DFT results

Pt3TeS2Se3, sheet, +2% biaxial strain in its plane by WC => theoretical direct band gap 1.344 eV